DFT results

Sn4Se7S (space group R3m, rhombohedral) by HSE06 hybrid DFT => energy relative to the composition-weighted average of SnS2 and SnSe2 in their Fd-3m forms 2.754 meV per atom, orientationally averaged effective hole mass (harmonic average) 0.653 m₀
Sn4Se5S3 (space group Cm) by r2SCAN meta-GGA => energy relative to the composition-weighted average of SnS2 and SnSe2 in their Fd-3m forms 4.935 meV per atom